Computed values

The band of the bend of CH bonded to two C and Hf (mixed with the C-C stretch of CH bonded to two C and Hf; antisymmetric deformation of CH3 bonded to N; the highest in wavenumber of 6 such; 3 modes per cell) at the reacting site before the step O-H* + (O)2Hf(C5H5)(NMe2)* → (O)3Hf(C5H5)* + HNMe2 (earlier: HfCp(NMe2)3 binds at O-H and loses NMe2 as HNMe2, then the grafted group loses NMe2 as HNMe2 to another O-H) on a-SiO2 with 4.1 surface OH sites per nm² (1.5 nm² cell) was studied in r²SCAN+rVV10 (remark: one small patch, and a learned potential made the glass), where its weight of the assigned motion in the band equals 47 %.